DFT results

Task: estimate the r2SCAN+rVV10 result for the (110) surface of TaCoCuAl [F-43m] (4.2 Å film).
Answer: work function φ 4.69 eV

Q: What does HISS give for the (1 1 0) facet of Ti4CrN5 [#139] (film thickness 8.4 Å) (remark: not the ground state)?
A: The work function φ is 2.76 eV.

Task: estimate the PBEsol result for the (0 0 1) facet of Sn4S5 [#87] (film thickness 11.1 Å).
Answer: work function φ 4.62 eV

Q: What does r2SCAN give for a Ta-for-W substitution in a sheet of WMoTe4 (site fraction 1/6)?
A: The work function φ is 5.07 eV.